Simulation summary

Task: estimate the PET-OMat-S (machine-learned potential) result for a niobium substitutional on titanium (Nb_Ti) in TiPt7 (space group C2/m) (1/4 substitution).
Answer: substitution energy 0.84 eV

Task: estimate the PBEsol result for Lu substituting for Zr (6-fold site) in hexagonal ZrO (space group P-62m) (1 in 18).
Answer: substitution energy -0.45 eV